Simulation summary

Crystal; Space group; Case; Method; Remark; ΔHf [eV/atom]
BiRu2LaO6; R32, no. 155; -; WC; -; -1.58
Lu2InGaO6; R3; -; DFT-r2SCAN; doubtful: it includes the strain energy of another functional's geometry; -2.85
Ni3Pt; R-3m, no. 166; ferromagnetic order; DFT-PBEsol; -; 0.04
GaSc5N6; C2/m, no. 12; -; PET-MAD-S 1.6 (machine-learned potential); -; -1.87
As2S2Te; I41md, no. 109; -; DFT-PBE; -; 0.15
Hg3Cd3Mg2O8; Pm, no. 6; -; DFT-PBEsol; -; -1.10
PtTe; R-3m; -; DFT-r2SCAN; doubtful: it includes the strain energy of another functional's geometry; -0.38
Cu2InAlO4; P2/m; -; MACE-MPA-0+D3(BJ) (machine-learned potential); -; -1.69
Sb2Se5; Fdd2; -; MS2; doubtful: it includes the strain energy of another functional's geometry; -0.07
Hf2SiN4; I-42d, no. 122; -; WC; doubtful: it includes the strain energy of another functional's geometry; -1.71
InAl3O6; Cm; -; SCAN; doubtful: it includes the strain energy of another functional's geometry; -2.95
Al9Cu2Ni2Ti2; P3m1, no. 156; -; PET-OMat-S (machine-learned potential); -; -0.28